DFT (r2SCAN) run on Ti4Co3Cu intermetallic (Pmmm), shear strain of +1.5% between the [100] and [010] directions (remark: doubtful; without LO-TO splitting) finished: ω_max(Γ) = 296 cm-1